DFT results

- the gas-phase addition MoOCl3 + BCl3 → Mo(BCl2O)Cl4: ωB97X-D3(BJ) transition-state entropy at 298 K and 1 bar (relative to the separated reactants, doublet path, step 1 of 2) -184.6 J/(mol K), zero-point contribution to the transition-state enthalpy (relative to the separated reactants, doublet path, step 1 of 2) 1.7 kJ/mol
- the gas-phase protolysis Ru(C2H5)Cp(CO)2 + HBr → RuCpBr(CO)2 + C2H6: ωB97X-D3(BJ) TS entropy at 298 K and 1 bar relative to separated reactants (singlet pathway, step 1 of 2) -149.2 J/(mol K), zero-point part of the activation enthalpy with respect to the separated reactants in step 1 of the 2-step singlet mechanism -0.6 kJ mol⁻¹